Calculated properties

## Ni$_{2}$PtGe$_{4}$ in #166, -1.2% isotropic strain within the (0001) plane
r2SCAN results
lattice strain perpendicular to the (0001) planes: 0.716 %

## Al$_{3}$Fe$_{4}$Mn in #123, [001] axis strained uniaxially by -2%
r2SCAN results
remark: doubtful: it relaxed to a cell whose proportions differ from the given one's by over 8%
volume per atom: 13 Å³/atom

## Zr$_{2}$HfS$_{3}$Se$_{3}$ in #146
LDA results
strong-absorption onset (α = 10 μm⁻¹): 1.274 eV
R(589 nm): 49.45 %
real part of the complex refractive index at 589 nm: 3.135
imaginary part of the refractive index at 589 nm: 2.777
real part of the complex refractive index at 193 nm: 1.754
imaginary part of the refractive index at 193 nm: 2.106

## Pb$_{2}$SnSi$_{13}$ in #111
GFN1-xTB (tight binding) results
softest optical mode frequency at q = 0 (negative if unstable): 39.36 cm⁻¹

## V6Ga2C in I4/mmm, +1.5% biaxial strain in the (100) plane
r2SCAN results
remark: doubtful: the cells may differ in a second way, such as a distortion that only some of them made, so their differences needn't come from the stated change
lattice strain perpendicular to the (100) planes: -2.604 %

## BiAlMg$_{2}$O$_{6}$ in #146
PBEsol results
remark: doubtful
hole eff. mass (directional harmonic avg.): 2.196 mₑ

## H-phase AlTi$_{2}$N
r2SCAN results
a-axis length: 2.977 angstrom
c-axis lattice parameter: 13.62 angstrom
density: 4.344 g/cm³
mean nearest-neighbour (NN) spacing: 2.263 angstrom
expt.: a = 2.994 Å (hexagonal H phase), density 4.31 g/cm³ (ceramic)

## Ti$_{3}$Se$_{4}$ in #12
TM results
remark: doubtful
total magnetic moment per atom: 0.1 μB/atom

## VSb$_{3}$S$_{8}$ in #166, in the VSb$_{3}$Se$_{8}$ lattice
PBEsol+SOC results
DOS near E$_{F}$ (about ±0.4 eV): 0.380 states/eV per atom
largest atomic spin magnetic moment: 1.170 Bohr magnetons
magnitude of the largest atomic orbital magnetic moment: 0.017 Bohr magnetons

## MnCuCo4Sn2 in P4/mmm
LDA results
DOS near E$_{F}$ (about ±0.4 eV): 1.059 states/eV per atom
spin polarisation near the Fermi level: -9.26 %
largest atomic spin magnetic moment: 2.824 Bohr magnetons

## In$_{2}$CaTe$_{4}$ in #97
PET-OMat-S (machine-learned potential) results
volume per atom: 35 Å³/atom

## PdCoAs in #129
PBEsol+DMFT results
calculated band gap E$_{g}$: 0.0 eV

## PtCo5Al6 in Cmmm
PBEsol results
longitudinal wave velocity of the polycrystalline aggregate: 6.194 km s⁻¹
transverse acoustic velocity v$_{T}$ in polycrystalline form: 3.156 km s⁻¹
elastic-constant Debye temperature T$_{D}$: 462.4 K

## GeBrF$_{3}$ in #36, under 3 GPa
LDA results
remark: doubtful
hole eff. mass (directional harmonic avg.): 1.538 mₑ

## CeCoSi in P4/nmm
PBEsol results
a-axis length: 3.951 angstrom
c-axis lattice parameter: 6.685 angstrom
density: 7.230 g/cm³
mean nearest-neighbour (NN) spacing: 2.519 angstrom
shortest Si–neighbor distance in the first coordination shell: 2.308 angstrom
distance from Si to its farthest first-shell neighbor: 2.308 angstrom
expt.: a = 4.036, c = 6.935 Å (PbFCl type, single crystal)

## Nb4W5Ta in P4/mmm
PET-OMat-S (machine-learned potential) results
volume per atom: 17 Å³/atom

## Ga$_{2}$InZn$_{3}$Co$_{8}$Ti$_{2}$ in #139
r2SCAN results
R(589 nm): 55.38 %
real part of the complex refractive index at 589 nm: 3.750
imaginary part of the refractive index at 589 nm: 3.325
real part of the complex refractive index at 193 nm: 1.705
imaginary part of the refractive index at 193 nm: 1.889

## rhodium aluminide (RhAl) in #198
r2SCAN-L results
calculated band gap E$_{g}$: 0.0 eV

## Ga$_{2}$CuInO$_{4}$ in #187
MACE-MPA-0 (machine-learned potential) results
volume per atom: 12 Å³/atom

## ZrVS$_{2}$Se$_{2}$ in #164, under 3 GPa
revTPSS results
largest atomic spin magnetic moment: 1.116 Bohr magnetons

## SrMg2Te3 in P-3m1
r2SCAN results
volume per atom: 30 Å³/atom

## CoRu$_{6}$Mo in #35, [010] axis strained uniaxially by +1.6%
r2SCAN results
DOS near E$_{F}$ (about ±0.2 eV): 0.979 states/eV per atom
strain energy per atom: 5.259 meV/atom
stress along the uniaxial loading direction (positive for tension): 7.883 GPa

## C$_{20}$H$_{14}$N$_{2}$O$_{8}$ in #2, under 8 GPa
HSE06+D3(BJ) results
remark: doubtful: the cell isn't fully relaxed
calculated direct band gap: 2.639 eV

## Ga$_{3}$AlZn$_{4}$Ca$_{2}$ in #21
r2SCAN results
formation energy per atom: -0.4 eV atom⁻¹